AuLi2NaO2 (#58) was studied in r2SCAN, where its CBM effective mass equals 0.65 m0. Within r2SCAN, Zn5Pt2Y (#71) is found to have a C44 of 17.1 GPa, a C55 of 48.7 GPa and a C66 of 38.2 GPa.